When Zr2RuGe2 [P4/mbm] (+1% uniaxial strain along [110], other dimensions held) is calculated with MACE-MPA-0 (machine-learned potential) (remark: doubtful: it relaxed to a cell whose proportions differ from the given one's by over 8%), the energy relative to the unstrained cell is 1.394 meV/atom and the uniaxial stress, positive in tension is 2.514 GPa. We ran rev-vdW-DF2 on PdAu2F5 [C2/m] (+1% uniaxial strain parallel to [100]) and found that its energy relative to the unstrained cell is 0.611 meV/atom and its uniaxial stress, positive in tension is 1.063 GPa. When AgCo4 [I4/m] (+1.5% biaxial strain in the (001) plane) is calculated with DFT-PBEsol, the energy relative to the unstrained cell is 2.851 meV/atom and the mean in-plane stress, positive in tension is 2.489 GPa. When Ta5Mn [Cmmm] (-3% biaxial strain in the (001) plane) is calculated with SevenNet-l3i5 (machine-learned potential), the energy relative to the unstrained cell is 15.35 meV/atom and the mean in-plane stress, positive in tension is -4.523 GPa.